Computed values

amorphous phase of In-Ga-Zn-O with 2:1:3 cation stoichiometry, O atom (bonded to 2 In and 2 Zn; 3.60 Å from the defect) at an O vacancy (charge +2; the missing O was bonded to 3 In and 1 Zn; nearest metals Zn at 2.1 Å, In at 2.2 Å, In at 2.4 Å, In at 2.6 Å and In at 3.5 Å) / LAK on r2SCAN geometries (remark: such values missed their lab check; a learned potential made the glass; includes a lasting rearrangement of the glass; the sign means little, as η is near 1) / ¹⁷O quadrupole coupling C_Q (eQV_zz/h) -2.49 MHz
amorphous InGaO_x (In/Ga = 1/1), O atom (bonded to 1 In and 2 Ga; 2.74 Å from the defect) at interstitial H (charge -1; as a hydroxyl; nearest metals Ga at 2.4 Å, In at 2.5 Å, In at 2.6 Å, Ga at 2.6 Å and Ga at 2.8 Å) / LAK on r2SCAN geometries (remark: such values missed their lab check; a learned potential made the glass; it may ionize in a larger cell; metals trap two of the electrons, and in HSE06 such forms are almost never as stable as charge +1; includes a lasting rearrangement of the glass) / ¹⁷O quadrupole coupling C_Q (eQV_zz/h) 4.61 MHz